crystal, symmetry, case, theory, E_strained − E_unstrained [meV/atom], direction-averaged in-plane stress σ_ip (positive for tension) [GPa]
CuGa2SiN4, P-6m2, "+2.25% biaxial strain in the (0001) plane, other dimensions held", MACE-MPA-0 (machine-learned potential), 15.69, 9.969